orthorhombic Mn3VCr3Ru (Pmmm, orthorhombic) by DFT (PBEsol) (remark: doubtful: the cell and its end members may not have kept one structure) -> ΔE_mix vs. Pmmm V4Cr3Ru and Pmmm Mn4Cr3Ru 11.13 meV atom⁻¹